{"formula": "gaseous LuI", "case": "name: lutetium monoiodide", "xc": "ωB97M-V//ωB97X-D3(BJ)", "remark": "more diffuse functions might bind the anion more", "lutetium 5d content of the orbital containing the added electron in the relaxed negative ion [%]": 28, "excess-electron MO fraction outside the free atoms' occupied AO shells (optimized anion) [%]": 70, "rms radius of the added electron's orbital at the anion equilibrium geometry [Å]": 3.5}